Simulation summary

amorphous HfO₂ with 6.7 OH/nm², reaction HfCl4 → HfCl3* + Cl* at a full inhibitor layer of butanoic acid (bound by nPrCOOH + OH* → C4H7O2* + H2O; 5.0 per nm²), 1.19 nm² surface unit cell by optB88-vdW//r2SCAN+rVV10 (remark: not checked against measurements; in the adsorbed product the ligand only bridges to the surface; one patch of a glass that a learned potential made; other bonds change too; the inhibitors move aside, over an unknown barrier) -> ΔE, separated reactants → adsorbed products -0.52 eV